Simulation summary

hexagonal BiTi₄N₂S in P6̄m2 by DFT (r2SCAN) => hyperbolic window width 0.00 eV, mean imaginary part of the interband dielectric function from 800 to 2500 nm 39
orthorhombic BaCa₂Ag₄ in Immm by DFT (r2SCAN) => hyperbolic window width 0.00 eV, mean imaginary part of the interband dielectric function from 800 to 2500 nm 34
orthorhombic MgZn₄ in Cmcm by DFT (r2SCAN) => hyperbolic window width 0.00 eV, mean imaginary part of the interband dielectric function from 800 to 2500 nm 91
orthorhombic LaNi₆Al₆ in Immm by DFT (r2SCAN) => hyperbolic window width 0.00 eV, mean imaginary part of the interband dielectric function from 800 to 2500 nm 43
Ca5YAg6 in Cmmm by DFT (r2SCAN) => hyperbolic window width 0.00 eV, mean imaginary part of the interband dielectric function from 800 to 2500 nm 13
tetragonal Y₅Au₂Sb in I4/mcm by DFT (r2SCAN) => hyperbolic window width 0.00 eV, mean imaginary part of the interband dielectric function from 800 to 2500 nm 34
orthorhombic MgNi₂Ga₅ in Immm by DFT (r2SCAN) => hyperbolic window width 0.00 eV, mean imaginary part of the interband dielectric function from 800 to 2500 nm 44
orthorhombic YSc₂Zr in Amm2 by DFT (r2SCAN) => hyperbolic window width 0.00 eV, mean imaginary part of the interband dielectric function from 800 to 2500 nm 30
orthorhombic BaCu₂Ga₃ in Cmcm by DFT (r2SCAN) => hyperbolic window width 0.00 eV, mean imaginary part of the interband dielectric function from 800 to 2500 nm 31
orthorhombic YScPdCu in Amm2 by DFT (r2SCAN) => hyperbolic window width 0.00 eV, mean imaginary part of the interband dielectric function from 800 to 2500 nm 42
orthorhombic ScHfNi₂Al₄ in Amm2 by DFT (r2SCAN) => hyperbolic window width 0.06 eV, mean imaginary part of the interband dielectric function from 800 to 2500 nm 30
LaPdZn2Ga in Imm2 by DFT (r2SCAN) => hyperbolic window width 0.00 eV, mean imaginary part of the interband dielectric function from 800 to 2500 nm 46
tetragonal LiRh₃Cd₄ in I4/mmm by DFT (r2SCAN) => hyperbolic window width 0.00 eV, mean imaginary part of the interband dielectric function from 800 to 2500 nm 28
monoclinic Sc₅PSe₅ in C2/m by DFT (r2SCAN) => hyperbolic window width 0.00 eV, mean imaginary part of the interband dielectric function from 800 to 2500 nm 5.3
NiCu5Zn6 in Immm by DFT (r2SCAN) => hyperbolic window width 0.00 eV, mean imaginary part of the interband dielectric function from 800 to 2500 nm 14
tetragonal Sr₂Pt₄ZnSn₃ in P4̄m2 by DFT (r2SCAN) => hyperbolic window width 0.00 eV, mean imaginary part of the interband dielectric function from 800 to 2500 nm 37
monoclinic Sr₃Ag₄Au₂ in C2/m by DFT (r2SCAN) => hyperbolic window width 0.00 eV, mean imaginary part of the interband dielectric function from 800 to 2500 nm 16
tetragonal BaPdCuGa₂ in P4/nmm by DFT (r2SCAN) => hyperbolic window width 0.00 eV, mean imaginary part of the interband dielectric function from 800 to 2500 nm 39
orthorhombic Ca₂NiRhZn in Imm2 by DFT (r2SCAN) => hyperbolic window width 0.00 eV, mean imaginary part of the interband dielectric function from 800 to 2500 nm 27
monoclinic Ba₂Ag₂Al in C2/c by DFT (r2SCAN) => hyperbolic window width 0.00 eV, mean imaginary part of the interband dielectric function from 800 to 2500 nm 37
tetragonal YZr₄N₄ in I4/m by DFT (r2SCAN) => hyperbolic window width 0.00 eV, mean imaginary part of the interband dielectric function from 800 to 2500 nm 39
orthorhombic Y₃Mg₉Ag₂ in Immm by DFT (r2SCAN) => hyperbolic window width 0.00 eV, mean imaginary part of the interband dielectric function from 800 to 2500 nm 43
orthorhombic GdPa₂O₆ in Immm by DFT (r2SCAN) => hyperbolic window width 0.37 eV, mean imaginary part of the interband dielectric function from 800 to 2500 nm 2.8
tetragonal NiAgZn₆ in P4/mmm by DFT (r2SCAN) => hyperbolic window width 0.00 eV, mean imaginary part of the interband dielectric function from 800 to 2500 nm 24